Calculated properties

Within DFT-HSE06, CuHgInTe₃ (I-42d) is found to have a net magnetic moment of 0.00 μB/atom.
chalcopyrite copper aluminium ditelluride was studied in DFT-HSE06, where its complexity factor of the holes in HSE06 equals 1.1, its hole mass in HSE06, in the lightest direction equals 0.43 mₑ, its hole mass in HSE06, in the heaviest direction equals 0.53 mₑ, its least vertical distance from the holes' band to the next, near its edge, in HSE06 equals 0.01 eV, its assured complexity factor of the holes in HSE06 equals 1.1 and its assured density-of-states mass of the holes in HSE06 equals 0.53 mₑ.
ThPtAl4 (Cmcm) was studied in DFT-r2SCAN, where its density equals 7.75 g/cm³, its energy above competing phases equals 41 meV/atom, its cohesive energy equals 5.08 eV/atom and its states at Fermi level equals 0.24 per eV per atom.
Within DFT-r2SCAN, a (100) slab of Zr₄TiSiSb₂ (I4/mcm) is found to have a surface energy of 1.49 J/m2.
Within DFT-r2SCAN, Hf₃Ni₄As₄ (Immm) is found to have a volume of 14.9 Å³/atom.
SnGeO₄ (I4₁md) was studied in an optimally tuned hybrid (PBE-based, with a spin-orbit correction), where its computed excess of the least direct gap over the band gap, by the optimally tuned hybrid equals 0.00 eV.
Within DFT-r2SCAN, Ca₆Pt₂N (C2/m) is found to have a volume of 25.5 Å³/atom.
Cs₁₆Ag₇Nd₈NiBr₄₈ (I4/mmm) was studied in HSEsol (remark: 4f levels left out), where its computed band gap equals 2.77 eV.
A (0001) slab of niobium(II) sulfide (P-6m2) was studied in DFT-PBEsol, where its work function equals 5.13 eV.
Zn6VO4(PO4)3 (P1) was studied in DFT-r2SCAN, where its density equals 3.91 g/cm³, its energy above competing phases equals 5 meV/atom and its cohesive energy equals 4.79 eV/atom.
A (103) slab of Ho₅AsS₄ (Immm) was studied in DFT-r2SCAN, where its surface energy equals 0.91 J/m2.
Within DFT-r2SCAN, ScIn3S6 (I41/amd) is found to have a shear modulus of 23 GPa and a Young's modulus of 61 GPa.
Within DFT-r2SCAN, Cu2Si (P-62m) is found to have a volume of 12.0 Å³/atom.
Within r²SCAN+rVV10, a (113) slab of Al₄AsP₃ (Amm2) (remark: may be polar) is found to have a surface energy of 1.41 J/m2.
Within DFT-r2SCAN, SrNi5P2 (Immm) (remark: the magnetic order is undecided) is found to have a net magnetic moment of 0.06 μB/atom.
AgW₂SbO₈ (C2/m) was studied in r²SCAN+rVV10, where its net magnetic moment equals 0.00 μB/atom.